formula, symmetry, system, functional, remark, result
C (carbon), #227, "substitutional Cl, charge 0, spin 3/2, about C2v symmetry, nucleus: C with 4 C at 1.52 to 1.55 Å, 4.58 Å from the atom with the most spin, mean of 2 alike", HSE06, the ground state is unsure, ¹³C Fermi contact term a 10.8 MHz; anisotropic ¹³C HFC A_aniso (A∥ = A_iso + 2A_aniso) 0.91 MHz; Voronoi atomic spin population ρ 0.025 electrons; s contribution to the site's PAW-sphere spin magnetisation 0.004 electrons; site-projected net spin of p character (PAW sphere) 0.011 electrons
amorphous 1:4:1 indium-gallium-zinc oxide, -, "O atom (bonded to 3 Ga and 1 Zn; 2.39 Å from the defect) at an O vacancy (charge 0; the missing O was bonded to 3 Ga; nearest metals Ga at 1.5 Å, Ga at 1.7 Å, Ga at 2.3 Å, Ga at 3.1 Å and Zn at 3.1 Å)", LAK on r²SCAN geometries, "such values missed their lab check; a learned potential made the glass; the sign means little, as η is near 1", NQCC C_Q for ¹⁷O 3.11 MHz
H_O in a-InZnO (In:Zn = 5:1), -, "Fermi level at the conduction band minimum (CBM), statistics over 12 possible electron trap sites", HSE06, a learned potential made the glass; not checked against measurements, fraction of sites for which q = +1 is the stable charge state 100 %
"La-substituted rutile TiO2 with interstitial lithium (8-f.u. supercell, 2 La_Ti, 2 Li_i)", -, "lowest arrangement found, stress-free, space group Ima2, the ideal rutile cell's axes a ≤ b, single domain at 0 K and fixed strain", LDA, "the same calculation in r2SCAN+rVV10 missed its lab check; the cell is polar, so this may be a frozen ferroelectric's response; undoped rutile TiO2 comes out much too soft", lowest eigenvalue of ε(0) 20.8; intermediate principal static relative permittivity 29.1; largest principal static dielectric constant 46.3
gas-phase dissociative electron attachment e⁻ + SnMe3(SMe) → SnMe3 + SMe⁻, -, -, ωB97M-V//ωB97X-D3(BJ), not checked against measurements, 0 K thermochemical threshold energy 1.28 eV
gas-phase dissociative ionization e⁻ + GaMe(OiPr) → Ga(OiPr)⁺ + CH3 + 2 e⁻, -, -, B2GP-PLYP-D3(BJ)//ωB97X-D3(BJ), not checked against measurements, 0 K thermochemical threshold energy 9.71 eV
H interstitial in amorphous In-Ga-Zn-O (In:Ga:Zn = 5:1:6), -, mean across sites, HSE06, "a learned potential made the glass; not checked against measurements; the RPA puts such levels lower in energy; some of its traps are shallow in r2SCAN, and may ionise in a larger cell", "(+/-) transition level below the conduction band -0.81 eV; depth of the ε(+1/-1) transition level below the CBM, after any downhill hop at each charge -0.80 eV"
(100) surface of β-ZrF4, -, "reaction Zr(NMe2)2* + 2 F* → Zr vacancy + ZrF2(NMe2)2(g) at a top Zr atom (originally bonded to 6 F), lateral cell area of 1.54 nm²", rev-vdW-DF2//r²SCAN+rVV10, not checked against measurements; a state may be metastable, energy to desorb the etch product 3.04 eV
diamond cubic elemental silicon, -, "substitutional B adjacent to the vacancy, charge +1, atom: Si with 1 B at 2.04 Å and 3 Si at 2.38 to 2.39 Å, 2.0 Å from the defect", r²SCAN ΔSCF, such values missed their lab check; one k-point can split like atoms by about 0.3 eV; the frozen core may make Si's shifts 10 to 20% too large, "binding-energy shift of the Si 2p photoemission peak from its position in the defect-free material 0.22 eV; Si 2p BE shift due to initial-state effects, relative to the perfect lattice 0.18 eV; final-state contribution to the Si 2p core-level shift relative to the perfect crystal 0.04 eV"
clean (110) facet of Mo, -, "CF3C2H4SH adsorbed, lateral cell area: 1.12 nm²", transition-state theory on r²SCAN+rVV10, -, Arrhenius parameter Ea of molecular desorption at 250 °C 1.82 eV; log10(A_des / s⁻¹) for molecular desorption at 250 °C 18.5; base-10 logarithm of the rate constant for desorption of the intact molecule in s⁻¹ at 150 °C -3.2; base-10 logarithm of the rate constant for desorption of the intact molecule in s⁻¹ at 250 °C 1.0; base-10 logarithm of the rate constant for desorption of the intact molecule in s⁻¹ at 350 °C 3.8; base-10 logarithm of the rate constant for desorption of the intact molecule in s⁻¹ at 450 °C 5.8
the aqueous reaction Si(CH3)3(OSi(CH3)3) + H2O → Si(OH)(CH3)3 + Si(OH)(CH3)3, -, "undissociated molecules at 1 mol/L in pure water, no explicit solvent", DLPNO-CCSD(T)/CBS//B3LYP-D4 plus ωB97M-V/SMD solvation, checked against only a few measurements, Gibbs free energy change for the reaction at 25 °C 7.3 kJ/mol
Pt, Fm-3m, Cr on Pt's site, RPBE, the same calculation in PBEsol missed its lab check, "defect relaxation volume -2.3 Å3; dE_f/dε for biaxial strain in the (111) plane, tension positive 25 meV/%; strain coefficient of the formation energy for uniaxial stress along [100], tension positive 6 meV/%"
amorphous 1:3:2 indium-gallium-zinc oxide, -, "O atom (bonded to 2 Ga and 1 Zn; to 2 Ga and 2 Zn without the defect; 3.30 Å from the defect) at an O vacancy holding one H (charge -1; as H on metal; the missing O was bonded to 3 Ga and 1 Zn; nearest metals Ga at 2.0 Å, Ga at 2.2 Å, Ga at 2.4 Å, Zn at 2.4 Å and Ga at 3.0 Å)", HSE06 on r²SCAN geometries, "such values missed their lab check; a learned potential made the glass; it may ionize in a larger cell; metals trap two of the electrons, and in HSE06 such forms are almost never as stable as charge +1; includes a lasting rearrangement of the glass", NQCC C_Q for ¹⁷O -3.95 MHz
bare TiN(100), -, "reaction [C2H6N]* + Mo(PhEt)2 → [C2H6N]Mo(PhEt)* + PhEt (Mo(PhEt)2 = bis(ethylbenzene)molybdenum) at a full inhibitor layer of bis(dimethylamino)dimethylsilane (bound by SiMe2(NMe2)2 → SiC4H12N* + C2H6N*; 1.1 per nm²), 1.78 nm² cell, gas at 10 Pa", transition-state theory on rev-vdW-DF2//r²SCAN+rVV10, "not checked against measurements; from a constrained structure, not a true saddle; the true top may be higher; with estimated vibrations", "lg(k/s⁻¹) for the reaction starting from the adsorbed state, 250 °C -6.7"
electron-impact cracking of GaFCl gas to GaCl⁺ + F + 2e⁻, -, -, ωB97M-V//ωB97X-D3(BJ), not checked against measurements, 0 K thermochemical threshold energy 12.93 eV
CoSi (cobalt monosilicide), #198, "free-standing (100) nanofilm (thickness 0.66 nm), thickness: 12 atomic layers, both terminations: Co/Si, cut 0.87 Å above the next Co/Si layer, top-face adsorbate: H (ordered, 5.2 atoms/nm²), T: 300 K, current: in-plane <100> axis of lower conductance", RPBE on rescaled r²SCAN geometries, not checked against measurements; for the clean film: functionals differ widely on its moments; for the clean film: very sensitive to the Fermi level, ballistic conductance relative to the clean film along the same crystal direction 1.15
"AA-stacked bilayer MoSe2 (parallel, AbA AbA)", -, "-2% in-plane biaxial strain, sites labeled bottom to top, uppercase for anions and lowercase for cations", HSE06-D3(BJ) on r²SCAN+rVV10 geometries, "not checked against measurements; sensitive to the layer spacing, which this method didn't relax", relative stacking energy (AbA BcB set to zero) 126.66 meV per unit cell
H2 adsorbed on the W(110) surface, -, -, rev-vdW-DF2, -, nearest surface W distance from adsorbate H 1.89 angstrom; d(H–H) in the adsorbate 0.89 angstrom
Mo3Si (trimolybdenum silicide), #223, B at an interstitial site, r²SCAN, not checked against measurements, "formation energy relative to the most stable B site in the extreme Mo-rich limit, where a native defect has zero formation energy 3.69 eV; formation energy relative to the most stable B site in the extreme Si-rich limit, where a native defect has zero formation energy 1.71 eV; E_f − E_f,min for B sites at mid-range chemical potentials 2.23 eV"
"wurtzite AlN doped with Si (6.25% of cation sites), charge-compensated by cation vacancies (2.08% of cation sites)", -, "(0001) film, +3% biaxial strain, one Al44Si3N48 SQS, single-domain", LDA, the same calculation in r2SCAN+rVV10 missed its lab check, "effective d33 of a film clamped by its substrate, along the film normal 8.86 pm/V"
wurtzite AlN with 16.7% Ca and 8.33% V on the cation sublattice, -, "unstressed, disorder represented by a single Al36Ca8V4N48 quasirandom cell", GGA-PBEsol, the same calculation in r2SCAN+rVV10 missed its lab check, "ε∞,⊥ 5.70; electronic dielectric constant along [0001] 5.88"
amorphous In-Ga-Zn oxide (In:Ga:Zn = 2:2:1), -, "In atom (bonded to 6 O; to 5 O without the defect; 3.31 Å from the defect) at interstitial H (charge -1; as H on metal; nearest metals In at 1.8 Å, In at 2.0 Å, Ga at 2.8 Å, In at 3.1 Å and Zn at 3.2 Å)", HSE06 on r²SCAN geometries, "such values missed their lab check, which had only other elements; a learned potential made the glass; usually not the lowest form at this charge", ¹¹⁵In NQCC (C_Q) -276 MHz
β-trisilicon tetranitride, #176, "P incorporated on the Si sublattice adjacent to a vacancy on the N sublattice, charge 0, on the N site with 3 Si at 1.73 to 1.74 Å, atom: N with 1 P at 1.72 Å and 2 Si at 1.74 to 1.76 Å, 1.7 Å from the defect", r²SCAN ΔSCF, such values missed their lab check, N 1s binding energy shift with respect to the corresponding site in the pristine bulk 0.34 eV; N 1s core-level shift with respect to the site-averaged pristine bulk value 0.44 eV; initial-state contribution to the N 1s core-level shift relative to the same site in the perfect crystal 0.57 eV; final-state contribution to the N 1s core-level shift relative to the same site in the perfect crystal -0.23 eV
gas-phase dissociation SiMe2I2⁻ → SiMe2I + I⁻, -, -, ωB97M-V//ωB97X-D3(BJ), not checked against measurements, dissociation energy at 0 K 1.09 eV